Calculated properties

We ran r²SCAN on Sc4C2S (Cmcm) and found that its magnetic moment is 0.00 μB/atom.
We ran r²SCAN on Ca2Sn3O8 (P63mc) and found that its magnetic moment is 0.00 μB/atom.
We ran r2SCAN+D4 on CdI2-type RhTe2 and found that its magnetic moment is 0.00 μB/atom.
When DyAgSi (P-62m) is calculated with r²SCAN (remark: 4f moments left out), the magnetic moment is 0.00 μB/atom.